We ran DFT-HSE06 on ScBiSr2O6 [P21/c] and found that its calculated minimum direct energy gap is 3.83 eV and its calculated band gap in the presence of spin-orbit coupling is 3.75 eV.
When (H3O)8CuSn4Cl23·32H2O [P1] is calculated with r²SCAN+rVV10, the magnetic moment is 0.00 Bohr magnetons per atom.
We ran DFT-r2SCAN on TiSc7P8 [Fm-3m] and found that its bulk elastic modulus is 108 GPa.
We ran DFT-r2SCAN on TaMo2Te4 [P-1] and found that its ρ_calc is 7.83 g cm⁻³, its decomposition energy (negative if stable) is 35 meV per atom, its cohesive energy per atom is 4.35 eV atom⁻¹ and its N(EF) is 0.31 per eV per atom.
When V3B2O6 [R-3] is calculated with HSE06 (on a learned potential's structures, which DFT didn't relax again where its forces were small, with any size correction from that potential's own relaxations, and in HSE06's lattice), the HSE06 migration barrier of interstitial Cu along the lowest-energy path is 0.46 eV.
We ran DFT-r2SCAN on KZr2Nb2Ge2O [P4/nmm] and found that its ρ_calc is 6.23 g cm⁻³, its cohesive energy per atom is 5.59 eV atom⁻¹ and its N(EF) is 0.352 per eV per atom.
We ran r²SCAN+rVV10 on Cu3Ag3Cs2Ge8Si6S24 [P2] and found that its volume is 21.7 Å³ per atom.
When Ti(CO3)2 [Pa-3] is calculated with DFT-r2SCAN, the magnetic moment is 0.00 Bohr magnetons per atom.
When OsMoC [Pnnm] is calculated with DFT-r2SCAN, the enthalpy of formation is 0.01 eV atom⁻¹.
When IrHfSi [Pnma] is calculated with DFT-r2SCAN, the volume is 15.7 Å³ per atom.
When Co3CsGe4 [R-3m] is calculated with r²SCAN+rVV10, the volume is 19.0 Å³ per atom.
When CaLaAlGeO6 [R3] is calculated with DFT-r2SCAN, the magnetic moment is 0.00 Bohr magnetons per atom.
When CuK4Cl5 [C2/m] is calculated with r²SCANh, the enthalpy of formation is -1.91 eV atom⁻¹.
We ran DFT-r2SCAN on PbHf6O13 [P-1] and found that its volume is 12.4 Å³ per atom.
We ran DFT-r2SCAN on the Sn8Ni7Mg9 (110) surface [F-43m] (spin polarization neglected) and found that its γ_surf is 1.01 J/m².
We ran r²SCAN+rVV10 on the Sb7Te (10-11) surface [P3m1] and found that its γ_surf is 0.30 J/m².